Calculations on Ba2 Li1 N4 Os1 (space group P2₁/m, No. 11) with DFT (r2SCAN) yield an EFG V_zz (Li) of 0.29 ×10²¹ V/m², an asymmetry parameter η of the Li EFG tensor of 0.19, a magnitude of C_Q(Li) of 0.281 MHz and a frequency of the uppermost Li NQR line of 0.141 MHz. With DFT (r2SCAN), we obtain for neodymium oxytungstate (space group P2₁2₁2₁, No. 19) a 5d-projected electron count per Nd site in the occupied bands of 1.1, an occupied Nd 5d band centre relative to the VBM of -2.55 eV, a 5d-projected electron count per W site in the occupied bands of 3.0, an occupied W 5d band centre relative to the VBM of -4.05 eV, a 2p-projected electron count per O site in the occupied bands of 4.9 and an occupied O 2p band centre relative to the VBM of -1.94 eV. With DFT (r2SCAN), we obtain for Cl2 F4 K2 Sn1 (space group I4/mmm, No. 139) an EFG V_zz (K) of -3.02 ×10²¹ V/m², an asymmetry parameter η of the K EFG tensor of 0.00, a magnitude of C_Q(K) of 4.40 MHz, a frequency of the uppermost K NQR line of 2.20 MHz, an EFG V_zz (Sn) of 3.66 ×10²¹ V/m² and an asymmetry parameter η of the Sn EFG tensor of 0.00. Calculations on Cu1 Ir1 Zn2 (space group Cmmm, No. 65) with DFT (r2SCAN) yield an interband ε_2 at 3 eV of 11 and an interband ε_2 at 5 eV of 8.5. Calculations on Al3 Ca1 Ir2 (space group Cmcm, No. 63) with DFT (r2SCAN) yield an elastic modulus c11 of 113 GPa, an elastic modulus c12 of 81.7 GPa, an elastic modulus c13 of 52.7 GPa, an elastic modulus c22 of 195 GPa, an elastic modulus c23 of 84.8 GPa and an elastic modulus c33 of 306 GPa. Calculations on Ba4 Br6 O1 (space group P6₃mc, No. 186) with r²SCAN+rVV10 yield an elastic modulus c11 of 52.6 GPa, an elastic modulus c12 of 25.2 GPa, an elastic modulus c13 of 22.3 GPa, an elastic modulus c33 of 39.6 GPa and an elastic modulus c44 of 11.9 GPa. Calculations on ScNpCl6 (space group C2/m) with r²SCAN+rVV10 yield a V/N of 27 A^3/atom. Calculations on LiSr2RuN4 (space group P21/m) with DFT (r2SCAN) yield a spacing between the uppermost valence band and the next one of like spin of 0.00 eV. Calculations on Hf3 Sc1 (space group Pmm2, No. 25) with DFT (r2SCAN) yield a V/N of 23 A^3/atom. Calculations on Cr1 O6 Ti1 V2 (space group R3, No. 146) with r²SCAN+U yield a bandgap pressure coefficient α_P of 1.6 meV/GPa, a calculated ∂E_g/∂(ln V) of -0.35 eV, a calculated a_V (lowest direct gap) of 0.18 eV, a d ln μ/d ln V of the magnetic moment μ of 0.36 and a K of 217 GPa. With r²SCAN+rVV10, we obtain for Mo1 O5 Te1 (space group P2₁/c, No. 14) a hole DOS mass m_dh of 3.1 m₀, an effective density of states in the valence band at 300 K of 1.4e+20 per cm³ and an energy separation between the two highest valence bands of 0.05 eV. With DFT (r2SCAN), we obtain for Fe1 In4 Mg1 (space group Pmma, No. 51) a mean Bader basin volume V_Bader of Mg of 9.5 Å3, a mean Bader basin volume V_Bader of Fe of 17.4 Å3 and a mean Bader basin volume V_Bader of In of 26.4 Å3. Calculations on Br3 Li1 Sr1 (space group C2/c, No. 15) with r²SCAN with spin–orbit coupling yield an energy separation of the spin-split valence bands of 0.00 meV, a linear spin-splitting coefficient for holes of 0.00 eV Å, a spin splitting Δ_CB of 0.00 meV and a linear spin-splitting coefficient of the conduction band of 0.00 eV Å. Calculations on K2Mg5In3 (space group I4/mmm) with DFT (r2SCAN) yield a 450 nm reflectance of 76 %, a 550 nm reflectance of 60 %, a 633 nm reflectance of 64 % and a 650 nm reflectance of 64 %. With r²SCAN+rVV10, we obtain for C₆H₆F₄N₄O₈ (space group P2₁/c, No. 14) a first-neighbor distance r(H–N) of 1.02 Å, a first-neighbor distance r(C–H) of 1.09 Å, a first-neighbor distance r(C–O) of 1.20 Å, a first-neighbor distance r(O–N) of 1.21 Å and a first-neighbor distance r(C–F) of 1.36 Å. With r²SCAN+rVV10, we obtain for Se1 Te2 Y2 (space group Ibam, No. 72) a 4d-projected electron count per Y site in the occupied bands of 1.8, a 5s-projected electron count per Te site in the occupied bands of 1.7, an occupied Te 5s band centre relative to the VBM of -11.10 eV, a 5p-projected electron count per Te site in the occupied bands of 4.7, an occupied Te 5p band centre relative to the VBM of -2.64 eV and a 4p-projected electron count per Se site in the occupied bands of 4.7.